Computed values

Calculations on gaseous ReCl(CO)5 with PBE0-D3(BJ) yield a Re-Cl distance (centre to ligand) of 2.458 Å, a shortest Re-C distance (centre to ligand) of 1.928 Å, a longest Re-C distance (centre to ligand) of 2.003 Å, an intrinsic atomic orbital charge on the central Re of 0.47 e and a Bader charge on the central Re of 1.41 e.